Calculated properties

Task: estimate the rev-vdW-DF2 result for Tl2SnF2Br2Cl2 (space group C2/m).
Answer: excess enthalpy over a mechanical mixture of C2/m Tl2SnF2Cl4 and C2/m Tl2SnF2Br4 -1.230 meV atom⁻¹